Computed values

When Cs₃AgCl₄ (Pm-3m) is calculated with PBEsol, the K_0 is 18 GPa. We ran PET-OMat-S (machine-learned potential) on an ordered Ga₀.₅Al₀.₅P₀.₇₅As₀.₂₅(11-20) slab (R3m) (9.8 Å slab) and found that its surface formation energy is 0.8 J/m².